Simulation summary

compound & system & theory & remark & quadrupole coupling eQVzz/h of ⁷⁵As [MHz] \\
\hline
gallium arsenide GaAs & missing arsenic atom, charge +2, spin 1/2, about C3v symmetry, nucleus: As with 4 Ga at 2.45 to 2.46 Å, 6.02 Å from the atom with the most spin, mean of 3 alike & r2SCAN on HSE06 geometries & this charge is never the stable one; rough, as it's sensitive to the k-mesh & 13.4 \\